Computed values

compound; symmetry; system; theory; net spin moment of the cell [μB]; largest spin moment on one atom [μB]
PtN2; Pa-3; Mn substituting for Pt, 25% Mn; DFT (r2SCAN); 3; 3.083
Y₂GeO₅; C2/c; cobalt incorporated on the germanium sublattice, substitution level 1/4; r2SCAN+rVV10; 5; 3.063